First-principles data

Compound, Space group, Functional, εs, experimental value
AgCuIn2Sn2S8, "Imm2, #44", DFT-r2SCAN, 13.7, -
KVO(PO4), "P212121, #19", r2SCAN+U and HSE06, 5.5, -
Pb5Zr4TiO15, "Cm, #8", DFT-r2SCAN, 48.6, "Pb(Zr0.8Ti0.2)O3 (alloy): static permittivity 98 (single-layer film, approximate)"
Mg(VO)2(PO4)2, "P21/c, #14", r2SCAN+U and HSE06, 8.7, -
GdBiO3, Cm, r2SCAN and HSE06, 15.5, -
SnIr2S5, P2/m, r2SCAN and r2SCAN+rVV10, 12.2, -
Ba4MgSi2N6, Fddd, DFT-r2SCAN, 21.8, -
CoV5O12, "P1, #1", r2SCAN+U and HSE06, 12.7, -